We ran r2SCAN+U+rVV10 on the (001) facet of CoSb2S2O4F12 (P-1, no. 2) (F termination above F and O) and found that its mean tensile surface stress (τ11 + τ22)/2 is 0.2 N/m.

When the (100) facet of GaAuV (P4/nmm, no. 129) (a half-occupied layer of GaAuV termination above GaAuV) is calculated with r2SCAN, the mean tensile surface stress (τ11 + τ22)/2 is 1.1 N/m.

When the (120) facet of LiB6C (Amm2, no. 38) (LiB termination above 2 B) is calculated with r2SCAN, the mean tensile surface stress (τ11 + τ22)/2 is 0.2 N/m.

When the (110) facet of pyrite-type ZnSe2 (Se termination above Zn2Se2) is calculated with r2SCAN, the mean tensile surface stress (τ11 + τ22)/2 is 1.1 N/m.

When the (101) facet of Ta5Ge3 (I4/mcm, no. 140) (a half-occupied layer of Ta termination above Ge, Ta, Ge, Ta, Ge and 3 Ta) is calculated with r2SCAN, the mean tensile surface stress (τ11 + τ22)/2 is 2.7 N/m.

When the (001) surface of Hf5TiN6 (C2/m) (ending in half a plane of Hf2Ti over 3 N) is calculated with r2SCAN, the mean tensile surface stress (τ11 + τ22)/2 is 0.5 N/m.

We ran r2SCAN on the (210) facet of orthorhombic TiLa2O5 (O termination above 2 O) and found that its mean tensile surface stress (τ11 + τ22)/2 is 1.7 N/m.

We ran r2SCAN on the (11-1) facet of V5S8 (C2/m, no. 12) (S termination above S and V) and found that its mean tensile surface stress (τ11 + τ22)/2 is 0.0 N/m.

We ran r2SCAN+rVV10 on the (100) surface of C15H16AgN3O3S (P-1) (ending in H (out of CH3S) over half a plane of H, C, half a plane of H, CH2S (out of CH3S) and C) and found that its mean tensile surface stress (τ11 + τ22)/2 is 0.0 N/m.

When the (10-11) facet of CaCu5-type Co5La (P6/mmm, no. 191) (a half-occupied layer of Co termination above Co and LaCo2) is calculated with r2SCAN, the mean tensile surface stress (τ11 + τ22)/2 is 1.6 N/m.

When the (20-1) facet of Zr2Te (C2/m, no. 12) (Te termination above Zr and Zr) is calculated with r2SCAN+rVV10, the mean tensile surface stress (τ11 + τ22)/2 is 0.4 N/m.

When the (100) facet of Ga5CoTm (P4/mmm, no. 123) (a half-occupied layer of Ga termination above TmCoGa2) is calculated with r2SCAN, the mean tensile surface stress (τ11 + τ22)/2 is 1.8 N/m.

When the (111) facet of AlCr3 (Pm-3n, no. 223) (a half-occupied layer of Al termination above 3 Cr) is calculated with r2SCAN, the mean tensile surface stress (τ11 + τ22)/2 is 0.6 N/m.

When the (113) facet of Nb4Ti (Fmmm, no. 69) (Nb termination above Nb and Ti) is calculated with r2SCAN, the mean tensile surface stress (τ11 + τ22)/2 is 1.3 N/m.

We ran r2SCAN on the (001) facet of V2Zn2O7 (P-1, no. 2) (2 O termination above Zn) and found that its mean tensile surface stress (τ11 + τ22)/2 is 3.7 N/m.

We ran r2SCAN on the (11-20) facet of Al13Fe3 (R3c, no. 161) (a half-occupied layer of Al termination above 2 Al) and found that its mean tensile surface stress (τ11 + τ22)/2 is 3.0 N/m.

We ran r2SCAN on the (100) facet of Zr3Te (I-4, no. 82) (Zr termination above Te) and found that its mean tensile surface stress (τ11 + τ22)/2 is 0.4 N/m.

We ran r2SCAN on the (10-10) surface of SrPt3Al2 (P6/mmm) (ending in half a plane of SrPt over Al) and found that its mean tensile surface stress (τ11 + τ22)/2 is 2.8 N/m.

When the (101) facet of NbCrS5 (P2_1/m, no. 11) (S termination above S, S and S) is calculated with r2SCAN+rVV10, the mean tensile surface stress (τ11 + τ22)/2 is 0.6 N/m.

We ran r2SCAN on the (0001) facet of Rh3CaB2 (P6/mmm, no. 191) (a half-occupied layer of Rh termination above CaB2) and found that its mean tensile surface stress (τ11 + τ22)/2 is 0.7 N/m.

When the (10-1) facet of Bi5La6Te (C2/m, no. 12) (Bi5La6Te termination above Bi5La6Te) is calculated with r2SCAN+rVV10, the mean tensile surface stress (τ11 + τ22)/2 is 0.8 N/m.

When the (11-20) surface of IrO3 (R-3c) (ending in 3 O over 2 Ir) is calculated with r2SCAN, the mean tensile surface stress (τ11 + τ22)/2 is -1.7 N/m.

When the (101) facet of Y2Se2S (Immm, no. 71) (YSe termination above S) is calculated with r2SCAN+rVV10, the mean tensile surface stress (τ11 + τ22)/2 is 0.9 N/m.

We ran r2SCAN on the (10-11) facet of Sn3Zr5Si (P6_3/mcm, no. 193) (a half-occupied layer of Zr2Si termination above Sn) and found that its mean tensile surface stress (τ11 + τ22)/2 is 1.3 N/m.